Calculations on Ta_Si in 4H-carborundum (4H polytype, charge 0, spin 1/2, on the quasi-cubic site of Si, about C1 symmetry, nucleus: C with 3 Si at 1.85 to 1.86 Å and 1 Ta at 2.08 Å, 2.08 Å from the atom with the most spin) with HSE06 (remark: not fully relaxed) yield a principal ¹³C hyperfine coupling constant of smallest magnitude of -5.05 MHz, an A(¹³C) principal value (second largest in magnitude) of -11.4 MHz, a largest-magnitude principal value of the ¹³C hyperfine tensor of -12.6 MHz and a core polarisation term of the ¹³C isotropic HFCC of -0.02 MHz.

Calculations on the reaction Rh(MeCp)(chd)* → Rh(cyclo[CH2CHCHCHCHCH])(MeCp)* + H* on Rh(211) precovered with 1.7 (MeCp) per nm² (1.78 nm² cell, chd: 1,3-cyclohexadiene) with harmonic transition-state theory on r2SCAN+rVV10//rev-vdW-DF2 (remark: the same calculation in rev-vdW-DF2 missed its lab check on clean surfaces' barriers; the layer has a lower arrangement that the search missed; the barrier may be too high, as the path starts above the reactants' lowest state; the saddle has no imaginary mode on a rigid slab; DFT didn't follow the whole path; the slab's lower magnetic state isn't used; may be too fast, as any rise to the separated fragments isn't counted) yield a log10 of the reactive sticking probability at 300 °C, assuming no blocking by the layer of 0.0.

Calculations on the recoil ejection of ZrBr3 from the surface of originally bare monoclinic ZrO2(-111) on which O has been replaced by 2 Br at 6.8 per nm² (single trajectory, 2.348 eV kick to the whole ZrBr3 group along the outward normal (3 Zr-Br surface bonds, Zr 2.12 Å below the topmost atom), 1.33 nm² cell at 0 K, fragment taken as the kicked atoms with the ligands they carried, less any lost on the way) with r2SCAN molecular dynamics (remark: may be off, as the trajectory didn't conserve energy well) yield a magnetization inside the outgoing fragment's atomic spheres at 545.03 fs of 0.00 Bohr magnetons and a magnetization inside the outgoing fragment's atomic spheres at 701.02 fs of 0.00 Bohr magnetons.

With rev-vdW-DF2, we obtain for an ordered monolayer of the phosphonic acid C6H7O3P (R-PO(OH)2 → RPO3H* + ½ H2, R = phenyl) on bare WC(0001), ending in W (molecular coverage 3.42 nm⁻², 1 per periodic cell) (remark: not checked against measurements) an average reaction energy per adsorbate (uncoated surface and gas as reference, negative = favourable) of -2.90 eV, an area-normalized reaction energy with respect to the uncoated substrate and the vapor (negative values favorable) of -9.9 eV/nm² and a surface work function prior to functionalisation of 5.10 eV.

With HSE06-D3(BJ)//r2SCAN+rVV10, we obtain for the reaction SiH2Cl2(g) + H* → SiH2Cl* + HCl(g) (exchange with a surface group; the molecule's Cl atom bonds to the surface group's H atom, and the rest of the molecule stays on the surface) at a surface In atom on InN(0001) surface with hydrogen adatoms (H coverage of 3/4 monolayer, surface supercell of 1.30 nm²) (remark: not checked against measurements; other bonds change too) a ΔE‡ (from an intermediate) of 1.37 eV, an ETS relative to separated reactants of -0.04 eV, an activation energy of the reverse reaction starting from an intermediate of 0.96 eV and an energetic span δE, max(Ej − Ei) with state j after state i, desorption included of 1.71 eV.

With r2SCAN+rVV10, we obtain for polar orthorhombic (Pca21) ZrO2 with Zn on 3.12% of the cation sites and compensating vacancies on 1.56% of the O sites ((001) film at -2% biaxial strain, one quasi-random Zr31ZnO63 cell, uniform polarization reversal with the polar and spacer layers swapping roles) (remark: not checked against measurements) a ferroelectric switching barrier of 50.0 meV per formula unit, an energy offset of the reversed-polarization state from the starting state, without dopant migration of 25.1 meV per formula unit and a ½ΔP on switching, c-axis component of 56.9 μC/cm2.

Calculations on interstitial H near the interface of pseudomorphic Si on Si0.75Ge0.25(001) (2.7-Å depth in Si0.75Ge0.25 relative to interface 1, 2 Si first neighbours at q = +1 versus 1 at q = -1) with HSE06 (remark: one site in one model) yield a net spin polarization N↑ − N↓ in charge state +1 of 0.00 Bohr magnetons, a minimum bond length at the H atom (H–Si bond), charge state +1 of 1.593 angstrom and an IAO-based partial atomic charge on H at total charge +1 of -0.14 e.

With r2SCAN, we obtain for a Zn atom (bonded to 4 O; 3.28 Å from the defect) at an O vacancy holding two H (charge +2; as one H on metal and a hydroxyl; the missing O was bonded to 1 Ga and 3 Zn; nearest metals Ga at 1.7 Å, Zn at 2.3 Å, Zn at 2.8 Å, Zn at 3.0 Å and Zn at 3.4 Å) in amorphous Ga-Zn-O with Ga:Zn = 1:2 (remark: not checked against measurements; a learned potential made the glass; without the cell's charged background, about 0.2 eV higher per unit of positive charge; with the core hole its sign may differ) a ΔEB(Zn 1s, initial state) with respect to the pristine-film Zn average of 0.06 eV and a Zn 1s binding energy shift in the initial-state approximation, relative to the same atom without the defect of -0.03 eV.

With r2SCAN on HSE06 geometries, we obtain for the Ta_Hf-Y_Hf complex in HfO2 (hafnium dioxide) (Pca21) (spin-1/2 center with charge +1 and roughly C1 symmetry) (remark: the electron may be partly the host's own) a net spin magnetization summed over all Hf sites of -0.04 electrons, a net spin magnetization summed over all O sites of 1.04 electrons, a net spin magnetization summed over all Ta sites of 0.00 electrons and a net spin magnetization summed over all Y sites of 0.00 electrons.

Calculations on gaseous Co(C6H12N3OS)3 (C6H12N3OS has SMILES CN(C)C(=O)N=C([S-])N(C)C) (from the crystal with space group P21/c, Z = 4 per primitive cell) with rev-vdW-DF2 yield a permanent dipole moment of 2.23 D, an average Co-O bond distance of 1.936 angstrom and an average Co-S bond distance of 2.191 angstrom.

With r2SCAN+rVV10, we obtain for Hf(NEtMe)4 adsorbed on bare wurtzite ZnO(10-10) (intact molecule, surface coverage 0.54 nm^-2) an adsorbate charge state from Bader charge analysis (net charge, electron gain negative) of 0.23 e and a vacuum level shift upon adsorption of -0.82 eV.

With HSE06 on r2SCAN geometries, we obtain for a Ga atom (bonded to 5 O; 3.92 Å from the defect) at an O vacancy (charge 0; the missing O was bonded to 1 In, 2 Ga and 1 Zn; nearest metals Ga at 1.5 Å, Zn at 1.7 Å, Ga at 2.3 Å, In at 2.3 Å and Ga at 3.5 Å) in amorphous InGaZnO_x (In/Ga/Zn molar ratio 1/4/1) (remark: such values missed their lab check; a learned potential made the glass) a C_Q(⁷¹Ga) of 15.7 MHz.